| Formula | Case | Functional | Remark | Result |
|---|---|---|---|---|
| 4H-SiC | C–F defect pair (C_{Si}–F_{C}), at the h site of Si and the k site of C, spin moment 1 μB in charge state 0 and 0 μB in charge state -1 | HSE06 | such values missed their lab check | full width at half maximum of the emission band at 0 K for hole capture at charge -1 0.56 eV |
| a-In-Ga-O (cation ratio In:Ga = 3:1) | O atom (bonded to 4 In; 2.27 Å from the defect) at an O vacancy (charge +2; the missing O was bonded to 3 In and 1 Ga; nearest metals In at 1.9 Å, In at 2.2 Å, Ga at 2.4 Å, In at 2.6 Å and In at 3.3 Å) | r2SCAN | such values missed their lab check; a learned potential made the glass | ¹⁷O C_Q 4.47 MHz; η_Q 0.55 |
| amorphous Ga-Zn oxide (Ga:Zn = 1:5) | O atom (bonded to 3 Zn; to 4 Zn without the defect; 3.16 Å from the defect) at interstitial H (charge -1; as a hydroxyl; nearest metals Zn at 2.4 Å, Zn at 2.5 Å, Zn at 2.5 Å, Zn at 2.6 Å and Ga at 2.8 Å) | r2SCAN | such values missed their lab check; a learned potential made the glass; metals trap two of the electrons, and in HSE06 such forms are almost never as stable as charge +1; includes a lasting rearrangement of the glass | ¹⁷O C_Q 3.57 MHz; η_Q 0.48 |
| ZnO | N–Li defect pair (N_{O}–Li_{i}), charge +1, spin 1/2, about Cs symmetry, nucleus: O with 1 Li at 1.92 Å and 4 Zn at 2.02 to 2.08 Å, 3.03 Å from the atom with the most spin, mean of 2 alike | HSE06 | - | p-projected spin magnetization within the atom's PAW sphere 0.018 electrons |
| Cd-doped BP (F-43m, 6.25% of B sites substituted, 2.7×10²¹ cm⁻³) | neutral dopants arranged periodically, fixed undoped r2SCAN cell, without spin-orbit interaction | TASK on r2SCAN geometries | not checked against measurements; its carriers are neither clearly free nor bound; the valence band edge is ill-defined | calculated average in-gap impurity band energy relative to the VBM 0.12 eV; calculated lower edge of the in-gap impurity band relative to the VBM -0.37 eV; calculated E_top − E_VBM for the impurity band in the gap 0.73 eV; filling factor of the impurity band within the energy gap 59 %; dopant (Cd) contribution to the in-gap defect band 14 %; projection of the in-gap impurity band onto the atoms adjacent to Cd 33 % |
| pristine (010) facet of β-phase Ga2O3 | C atom (bonded to 3 H and N; one of 4 alike) of intact adsorbed SiMe2(NMe2)2, areal coverage of 0.73 per square nanometer | r2SCAN ΔSCF on r2SCAN+rVV10 geometries | its lab check passed, but had no case like this; the surface is metastable, as it has a lower form; at best metastable, as a reacted form is lower | C 1s core-level binding energy (CLBE, from the surface's pre-adsorption vacuum level, aligned to one measured peak) 292.04 eV |
| bilayer of GaSe-type GaInSe2 (Se-In-Ga-Se from the bottom) on SnSe2 in AbC AbbA stacking | registry given bottom first, anions in caps, strained to a shared lattice constant a | r2SCAN+rVV10 | not checked against measurements | calculated band gap 0.95 eV |
| reaction RhCp(CO)2* → RhCp(CO)* + CO* on Rh(100) | - | optB88-vdW//rev-vdW-DF2 | the same calculation in rev-vdW-DF2 missed its lab check | transition-state energy referenced to the vapour-phase reactant -3.81 eV |
| cubic In2O3 | Al–Ga defect pair (Al_{In}–Ga_{In}), charge +1, spin 1/2, on the In site with 6 O at a mean 2.18 Å and the In site with 6 O at a mean 2.19 Å, about C1 symmetry, nucleus: Al with 6 O at 1.91 to 2.05 Å, part of the defect, 1.96 Å from the atom with the most spin | r2SCAN on HSE06 geometries | the isotropic part lacks core polarization | isotropic ²⁷Al HFCC -20.3 MHz; ²⁷Al anisotropic hyperfine constant b (A∥ = a + 2b) 0.80 MHz |
| reaction WO2Cl2* + Si* → WO2Cl* + SiCl* on Si-terminated tetragonal WSi2(112) precovered with 12.9 O per nm² | simulation cell of 1.24 nm² in the surface plane | r2SCAN+rVV10//rev-vdW-DF2 | the same calculation in rev-vdW-DF2 missed its lab check on clean surfaces' barriers; the surface itself rearranges; the layer rearranges into a higher form than its reference, and a lower one may exist; an adsorbed state may be short-lived; the barrier may be far too high, as the path may not begin at the reactant's lowest pose; may include a further rebuilding of the surface; only an estimate, as no saddle converged | reverse activation barrier from the separately adsorbed products 4.56 eV |
| Ir(111), with a quarter layer of O in fcc hollows (2×2) | Si atom (bonded to 3 H and N) of intact adsorbed SiH3(NEt2), coverage 0.98 per nm² | r2SCAN on r2SCAN+rVV10 geometries | at best metastable, as a reacted form is lower | ground-state partial charge on Si from Bader analysis 2.72 e; QTAIM charge of Si in the presence of the core hole, including the hole's charge 2.01 e; screening electrons gained by the adsorbate with the core hole (Bader count, which overstates charge transfer) 0.45 |
| clean AlN(10-10) slab | C atom (bonded to 3 F and C; one of 2 alike) of intact adsorbed hexafluoroacetylacetone (enol), areal coverage of 1.08 per square nanometer | HSE06 ΔSCF on r2SCAN+rVV10 geometries | not checked against measurements; at best metastable, as a reacted form is lower; less sure, as electrons probably drifted into a level that the hole pulls down | C 1s core-level shift relative to C bonded to 3 F and C in gas-phase Hhfac, averaged over 2 such atoms -1.49 eV |
| antiparallel bilayer of GaSe-type AlSe on GaSe in AbbA AccA stacking | registry given bottom first, anions in caps, strained to a shared lattice constant a | rev-vdW-DF2 | not checked against measurements | electrostatic potential step Δφ across the slab (vacuum above minus below) 16.0 mV |
| OH/H-terminated Ge(100)-(2×1) (one of each per dimer, all OH on the same side of the dimer row) | band of the O-H stretch of OH bonded to Ge (one mode per cell) at the reacting site after the step O-H* + HfCl4 → O-HfCl3* + HCl, lateral cell size 1.3 nm² | r2SCAN+rVV10 | the product may have lower forms | d_avg of the bonds involved in the stretching mode 0.964 Å; Cartesian interatomic force constant along the bond 49.1 eV/Å² |
| gas-phase protolysis SiH3N(CH3)2 + CH3CH(CH3)OH → SiH2(N(CH3)2)(OCH(CH3)2) + H2 | - | ωB97X-D3(BJ) | - | S(TS) − S(separated reactants) at 298 K and 1 bar on the singlet spin surface -189.5 J/(mol K); ΔZPE‡ (singlet, relative to separated reactants) -3.5 kJ/mol |
| a-Ga-Zn-O (cation ratio Ga:Zn = 2:1) | O atom (bonded to 2 Ga and 1 Zn; 2.73 Å from the defect) at interstitial H (charge -1; as H on metal; nearest metals Ga at 1.6 Å, Ga at 2.7 Å, Zn at 2.8 Å, Zn at 3.0 Å and Ga at 3.0 Å) | HSE06 on r2SCAN geometries | such values missed their lab check; a learned potential made the glass; usually not the lowest form at this charge; includes a lasting rearrangement of the glass | ¹⁷O C_Q 5.03 MHz |
| Ag | Pt–vacancy defect pair (Pt_{Ag}–V_{Ag}), at the energy minimum of the migration path | RPBE | a rival form or path lies close; the same calculation in PBEsol missed its lab check | P_min, lowest principal value of the elastic dipole tensor P_ij (P > 0 for expansion) -4.2 eV; intermediate eigenvalue of the elastic dipole tensor (positive for lattice expansion) -3.9 eV; highest principal component of the elastic dipole tensor, P_max (positive for expansion of the host) -3.9 eV |
| amorphous oxide with a metal composition of In:Ga:Zn = 3:2:1 | O atom (bonded to 2 In and 1 Ga; 2.79 Å from the defect) at interstitial H (charge -1; as H on metal; nearest metals In at 1.8 Å, In at 1.9 Å, Zn at 3.0 Å, In at 3.2 Å and Ga at 3.2 Å) | r2SCAN | such values missed their lab check; a learned potential made the glass; usually not the lowest form at this charge; includes a lasting rearrangement of the glass | ¹⁷O C_Q 4.71 MHz; η_Q 0.79 |
| a-In-Ga-O (cation ratio In:Ga = 2:1) | O atom (bonded to 2 In and 2 Ga; to 1 In and 2 Ga without the defect; 2.36 Å from the defect) at an O vacancy holding one H (charge -1; as H on metal; the missing O was bonded to 3 In and 1 Ga; nearest metals In at 1.9 Å, Ga at 2.1 Å, In at 2.1 Å, In at 2.6 Å and In at 3.3 Å) | r2SCAN | not checked against measurements; a learned potential made the glass; the structure isn't a minimum in HSE06; it may ionize in a larger cell; metals trap two of the electrons, and in HSE06 such forms are almost never as stable as charge +1; without the cell's charged background, about 0.2 eV higher per unit of positive charge; with the core hole its sign may differ | initial-state O 1s core-level binding energy shift relative to the O average in the defect-free film 0.05 eV; initial-state O 1s core-level binding energy shift relative to the same atom in the defect-free structure -0.10 eV |
| amorphous SiO2 surface with 1.4 free OH/nm² | etch step (*O)3Si(OH) + HF(g) → (*O)2SiF(OH) + *OH (HF breaking the Si-O back bond, with a neighbouring group of the surface as the proton's relay), initial d(Si-O) = 1.62, 1.64, 1.64, 1.66 Å at the reacting Si, 1.64 Å bond broken, cell area 1.45 nm² | r2SCAN+rVV10 | one patch of a glass that a learned potential made; one site of one small amorphous model; other bonds change too; the surface is metastable, as it has a lower form | ΔZPE‡ (relative to the adsorbed state) -0.04 eV; ZPE correction to the transition-state energy relative to the separated reactants 0.05 eV; ΔZPE_rxn (separated reactants → product) 0.11 eV |
| amorphous In-Zn oxide (In:Zn = 5:1) | O atom (neighbours Zn at 2.00 Å (which has 5 O), Zn at 2.02 Å (4 O), Zn at 2.16 Å (5 O), In at 2.18 Å (5 O); 2.75 Å from the defect) at an O vacancy (charge 0; the missing O was bonded to 3 In; nearest metals In at 1.8 Å, In at 1.9 Å, In at 2.2 Å, Zn at 3.4 Å and Zn at 3.5 Å) | r2SCAN | not checked against measurements; a learned potential made the glass; it may ionize in a larger cell; includes a lasting rearrangement of the glass; with the core hole its sign may differ | initial-state O 1s core-level binding energy shift relative to the O average in the defect-free film 0.03 eV; initial-state O 1s core-level binding energy shift relative to the same atom in the defect-free structure 0.28 eV |
| oxygen vacancy with incorporated sulfur near the interface between amorphous HfO2 and the amorphous InGaZnO4 beneath it | within non-crystalline HfO2, 5.7 Å from interface no. 1 | HISS | one site in one model; one charge is only metastable; the passivant doesn't stay bonded at the defect; includes a wider rearrangement of the stack; an unsure charge correction; its depth differs with its charge; the same calculation in HSE06 missed its lab check | trap energy E_T − E_V for the +6/+5 transition, with respect to the a-InGaZnO4 valence band 4.67 eV |
| Si–Si bond cleavage in the silicon cluster model SiH2F-SiH3 by HF2⁻ in the presence of NH4⁺ in aqueous solution | associative route in 1 M pre-associated etchant with 3 extra explicit solvent waters | LC-ωPBE-D3(BJ)/SMD//B3LYP-D4 | this method missed its lab check | Gibbs energy change ΔG for forming the prereaction complex from the separated reactants at 25 °C 19.7 kJ/mol; Gibbs free energy of the first transition state (Si-F bond formation and 2 H transfers) relative to the separated reactants at 25 °C 29.6 kJ/mol; free-energy difference at 25 °C (first intermediate, an adduct, minus separated reactants) 12.6 kJ/mol; ΔG(separated reactants → TS2) for Si–Si bond cleavage at 25 °C 89.2 kJ/mol; ΔG of the second intermediate vs. separated reactants (bond broken, new group bound to the center, 25 °C) 87.4 kJ/mol; ΔG of TS3 vs. separated reactants (Si-O bond forming, 3 H transfers, 25 °C) 85.9 kJ/mol |
| aqueous hydrolytic cleavage of the Si-O bond of Si(OSiH3)3-OH (SiO2 cluster model) with NH4⁺ assistance | associative attack at 1 molar etchant, with 3 more water molecules included explicitly | r2SCAN-D4/SMD//B3LYP-D4 | this method missed its lab check | Gibbs energy change ΔG for forming the prereaction complex from the separated reactants at 25 °C 22.5 kJ/mol; Gibbs free energy of the first transition state (Si-O bond formation and 2 H transfers) relative to the separated reactants at 25 °C 75.5 kJ/mol; relative Gibbs energy of the intermediate adduct (25 °C, separated reactants taken as zero) 77.3 kJ/mol; G_rel of the product complex (25 °C, reference: infinitely separated reactants) 21.3 kJ/mol |